Formula & Space group & Case & Theory & Fermi-level DOS per atom [states/(eV atom)] \\
\hline
Ir (iridium) & Fm-3m & random distribution of Pd on the Ir sublattice, N_defects/N_sites = 12.0/100 & r2SCAN on PBEsol geometries & 0.95 \\